First-principles data

formula, case, method, remark, result
GaP (F-43m) with Be on 1.56% of the Ga sites (3.9×10²⁰ cm⁻³), "periodic array of neutral dopants, at the undoped r2SCAN lattice, no spin-orbit coupling", TASK on r2SCAN geometries, not checked against measurements, doping-induced valence band edge shift (aligned at the host cores) 0.040 eV; fraction of spectral weight preserved at the valence band edge 99 %; VBM weight on Be 0.4 %; doping-induced conduction band edge shift (aligned at the host cores) 0.030 eV; unfolded spectral weight of the conduction band minimum 99 %; CBM weight on Be 0.2 %
InGaZnO4 (R3m) with Ti on 4% of the In sites (4.9×10²⁰ cm⁻³), "crystal with Ga and Zn in separate layers, periodic array of neutral dopants, at the undoped r2SCAN lattice, no spin-orbit coupling", TASK on r2SCAN geometries, "not checked against measurements; dopant states pin the Fermi level, so the carrier count is an estimate", doping-induced valence band edge shift (aligned at the host cores) 0.000 eV; fraction of spectral weight preserved at the valence band edge 99 %; VBM weight on Ti 0.0 %; doping-induced conduction band edge shift (aligned at the host cores) 0.003 eV; unfolded spectral weight of the conduction band minimum 99 %; CBM weight on Ti 0.7 %
ZnSe (F-43m) with P replacing 3.12% of the Se atoms (6.9×10²⁰ cm⁻³), "periodic charge-neutral doping, pristine r2SCAN lattice constants, SOC not included", LAK on r2SCAN geometries, not checked against measurements, doping-induced valence band edge shift (aligned at the host cores) 0.132 eV; fraction of spectral weight preserved at the valence band edge 89 %; VBM weight on P 9.2 %; doping-induced conduction band edge shift (aligned at the host cores) 0.080 eV; unfolded spectral weight of the conduction band minimum 99 %; CBM weight on P 1.3 %
MgZnO2 (Pmc21) with W on 12.5% of the Mg sites (2.6×10²¹ cm⁻³), "ordered alloy, periodic array of neutral dopants, at the undoped r2SCAN lattice, no spin-orbit coupling", HSE06 on r2SCAN geometries, not checked against measurements; the host is distorted throughout the cell, doping-induced valence band edge shift (aligned at the host cores) -0.052 eV; fraction of spectral weight preserved at the valence band edge 53 %; VBM weight on W 0.2 %; valence-band-edge spin splitting ΔE_v (minority − majority) 0.033 eV
"O-doped InN (P63mc, 1.39% of N sites substituted, 4.5×10²⁰ cm⁻³)", "periodic charge-neutral doping, pristine r2SCAN lattice constants, SOC not included", LAK on r2SCAN geometries, not checked against measurements, doping-induced valence band edge shift (aligned at the host cores) -0.027 eV; fraction of spectral weight preserved at the valence band edge 98 %; VBM weight on O 0.1 %; doping-induced conduction band edge shift (aligned at the host cores) -0.058 eV; unfolded spectral weight of the conduction band minimum 99 %; CBM weight on O 0.5 %
InGaZnO4 (R3m) doped with yttrium to 7.7×10²⁰ atoms/cm³ (6.25% of the indium sites), "gallium and zinc occupying different crystal layers, neutral dopant superlattice, r2SCAN cell parameters of the undoped host, SOC excluded", LAK on r2SCAN geometries, not checked against measurements, doping-induced valence band edge shift (aligned at the host cores) -0.001 eV; fraction of spectral weight preserved at the valence band edge 99 %; VBM weight on Y 0.1 %; doping-induced conduction band edge shift (aligned at the host cores) 0.078 eV; unfolded spectral weight of the conduction band minimum 97 %; CBM weight on Y 0.5 %
2H-MoS2 (P63/mmc) with P on 1.56% of the S sites (5.8×10²⁰ cm⁻³), "bulk layered crystal, periodic array of neutral dopants, at the undoped r2SCAN+rVV10 lattice, no spin-orbit coupling", r2SCAN on r2SCAN+rVV10 geometries, not checked against measurements, doping-induced valence band edge shift (aligned at the host cores) 0.069 eV; fraction of spectral weight preserved at the valence band edge 96 %; VBM weight on P 2.5 %; doping-induced conduction band edge shift (aligned at the host cores) 0.019 eV; unfolded spectral weight of the conduction band minimum 98 %; CBM weight on P 0.2 %
"heavily carbon-doped InN (P63mc, 6.25% of the indium replaced, 2.0×10²¹ dopant atoms/cm³)", "periodic charge-neutral dopants, lattice of the undoped crystal from r2SCAN, site point group m, no spin-orbit coupling", TASK on r2SCAN geometries, not checked against measurements; the host is distorted throughout the cell, doping-induced valence band edge shift (aligned at the host cores) -0.006 eV; fraction of spectral weight preserved at the valence band edge 58 %; VBM weight on C 0.2 %; doping-induced conduction band edge shift (aligned at the host cores) -0.151 eV; unfolded spectral weight of the conduction band minimum 82 %; CBM weight on C 1.1 %
"MgZnO2 in space group Pmc2₁ with 3.12% Nb substitution on the Mg sublattice, 6.6×10²⁰ cm⁻³", "neutral dopants arranged periodically in an ordered alloy, fixed undoped r2SCAN cell, without spin-orbit interaction", r²SCAN, not checked against measurements, doping-induced valence band edge shift (aligned at the host cores) -0.015 eV; fraction of spectral weight preserved at the valence band edge 93 %; VBM weight on Nb 0.0 %; valence-band-edge spin splitting ΔE_v (minority − majority) 0.002 eV; doping-induced conduction band edge shift (aligned at the host cores) -0.042 eV; unfolded spectral weight of the conduction band minimum 98 %
β-Ga2O3 (C2/m) with 8.33% P occupancy of the Ga sublattice (N_P = 3.2×10²¹ cm⁻³), "neutral dopants periodically arranged on C_s sites with 4-fold oxygen coordination, undoped lattice constants from r2SCAN, SOC omitted", HSE06 on r2SCAN geometries, "not checked against measurements; another form is close in energy, and other methods may prefer it", doping-induced valence band edge shift (aligned at the host cores) -0.082 eV; fraction of spectral weight preserved at the valence band edge 72 %; VBM weight on P 0.2 %
In2O3 (Ia-3) with Br on 2.08% of the O sites (9.5×10²⁰ cm⁻³), "periodic array of neutral dopants, at the undoped r2SCAN lattice, no spin-orbit coupling", TASK on r2SCAN geometries, not checked against measurements, doping-induced valence band edge shift (aligned at the host cores) -0.030 eV; fraction of spectral weight preserved at the valence band edge 96 %; VBM weight on Br 1.3 %; doping-induced conduction band edge shift (aligned at the host cores) -0.063 eV; unfolded spectral weight of the conduction band minimum 98 %; CBM weight on Br 0.9 %
In2O3 (Ia-3) doped with hafnium to 4.8×10²⁰ cm⁻³ (1.56% of the indium sites), "charge-neutral periodic doping, site bonded to 6 oxygen atoms, cell fixed to the undoped r2SCAN lattice, dopant site symmetry 2, no spin-orbit interaction", TASK on r2SCAN geometries, "not checked against measurements; another form is close in energy, and other methods may prefer it", doping-induced valence band edge shift (aligned at the host cores) -0.023 eV; fraction of spectral weight preserved at the valence band edge 96 %; VBM weight on Hf 0.0 %; doping-induced conduction band edge shift (aligned at the host cores) -0.002 eV; unfolded spectral weight of the conduction band minimum 99 %; CBM weight on Hf 0.4 %
MgZnO2 (Pmc21) with Ge on 6.25% of the Zn sites (1.3×10²¹ cm⁻³), "ordered alloy, periodic array of neutral dopants, at the undoped r2SCAN lattice, site symmetry m, no spin-orbit coupling", HSE06 on r2SCAN geometries, "not checked against measurements; another form is close in energy, and other methods may prefer it", doping-induced valence band edge shift (aligned at the host cores) -0.005 eV; fraction of spectral weight preserved at the valence band edge 82 %; VBM weight on Ge 0.0 %
"MgZnO2 in space group Pmc2₁ with 3.12% Sb substitution on the Zn sublattice, 6.6×10²⁰ cm⁻³", "chemically ordered alloy, neutral supercell dopants, host r2SCAN lattice constants, m site symmetry, SOC neglected", r²SCAN, "not checked against measurements; another form is close in energy, and other methods may prefer it", doping-induced valence band edge shift (aligned at the host cores) -0.016 eV; fraction of spectral weight preserved at the valence band edge 94 %; VBM weight on Sb 0.0 %; doping-induced conduction band edge shift (aligned at the host cores) 0.225 eV; unfolded spectral weight of the conduction band minimum 80 %; CBM weight on Sb 6.4 %
anatase TiO2 (I41/amd) with H/(H+O) = 0.781% (4.6×10²⁰ cm⁻³), "periodic charge-neutral doping, pristine r2SCAN lattice constants, SOC not included", LAK on r2SCAN geometries, not checked against measurements, doping-induced valence band edge shift (aligned at the host cores) -0.025 eV; fraction of spectral weight preserved at the valence band edge 97 %; VBM weight on H 0.0 %; doping-induced conduction band edge shift (aligned at the host cores) 0.019 eV; unfolded spectral weight of the conduction band minimum 99 %; CBM weight on H 0.0 %
InSb (F-43m) with P on 3.12% of the Sb sites (4.5×10²⁰ cm⁻³), "periodic array of neutral dopants, at the undoped r2SCAN+rVV10 lattice, no spin-orbit coupling", r²SCAN, not checked against measurements, doping-induced valence band edge shift (aligned at the host cores) -0.023 eV; fraction of spectral weight preserved at the valence band edge 98 %; VBM weight on P 1.1 %; doping-induced conduction band edge shift (aligned at the host cores) -0.091 eV; unfolded spectral weight of the conduction band minimum 96 %; CBM weight on P 2.0 %